First-principles data

- COSe [R3m]: SevenNet-l3i5+D3(BJ) (machine-learned potential) lowest optical phonon at the zone centre (negative if imaginary) 45.10 cm⁻¹
- SnPb3Se2Te2 [Cmmm, #65]: GFN1-xTB (tight binding) lowest optical phonon at the zone centre (negative if imaginary) -40.54 cm⁻¹
- ZnPb4SSe4 [I4/m, #87]: PET-MAD-S 1.6 (machine-learned potential) lowest optical phonon at the zone centre (negative if imaginary) -126.9 cm⁻¹
- Re5Ga [Cmmm]: PBEsol lowest optical phonon at the zone centre (negative if imaginary) 73.91 cm⁻¹
- Ge7Si [P-4m2]: Tersoff (force field) lowest optical phonon at the zone centre (negative if imaginary) 100.3 cm⁻¹
- BNH2 [P43212], at 0.5 GPa: rVV10 lowest optical phonon at the zone centre (negative if imaginary) 53.45 cm⁻¹
- K2TaBr6 [Fm-3m, #225]: PET-MAD-S 1.6 (machine-learned potential) lowest optical phonon at the zone centre (negative if imaginary) -26.39 cm⁻¹
- SrRh2SiGe [P4/nmm]: HISS lowest optical phonon at the zone centre (negative if imaginary) 79.03 cm⁻¹
- Ti5Cu3Ga2 [P3m1, #156]: PET-OMat-S (machine-learned potential) lowest optical phonon at the zone centre (negative if imaginary) 33.41 cm⁻¹
- Ba6TiO8 [Fm-3m, #225]: rigid-ion Morse (force field) lowest optical phonon at the zone centre (negative if imaginary) 56.20 cm⁻¹
- Li4UO5 [I4/m, #87], +2.25% biaxial strain in the (001) plane, other dimensions held: PBEsol lowest optical phonon at the zone centre (negative if imaginary) 123.3 cm⁻¹, mean electronic relative permittivity 4.222, long-wavelength refractive index (mean over directions) 2.055, birefringence (extraordinary less ordinary index) 0.076
- CsBiS2 [R3m, #160]: r2SCAN lowest optical phonon at the zone centre (negative if imaginary) 36.54 cm⁻¹